Computed values

Measurements on GeSe (Pnma) find a refractive index of 4.25 (at 589 nm). r2SCAN gives GeSe (R3m) an electronic part of the relative permittivity (εel) of 20.2, a vibrational part of the static dielectric constant of 19.1, a refraction index of 4.49, a double refraction of 0.233, a normal-incidence reflectivity from ε∞ of 0.404 and an electronic polarisability of 9.84 Å³ per formula unit.